Simulation summary

Formula & System & Functional & Remark & s contribution to the local spin moment in the PAW sphere [electrons] & np↑ − np↓ within the atomic PAW sphere [electrons] \\
\hline
amorphous InGaZnO4 of low density (5.53 g/cm³) & O atom (neighbours In at 2.04 Å (which has 5 O), In at 2.10 Å (5 O), In at 2.15 Å (6 O); 3.01 Å from the defect) at an O vacancy holding one H (charge 0; as H on metal; the missing O was bonded to 1 In and 2 Zn; nearest metals Zn at 1.3 Å, Zn at 2.1 Å, In at 2.1 Å, Ga at 3.1 Å and Zn at 3.7 Å) & HSE06 on r²SCAN geometries & a learned potential made the glass; it may ionize in a larger cell; this form is never the stable one in HSE06 & 0.007 & 0.072 \\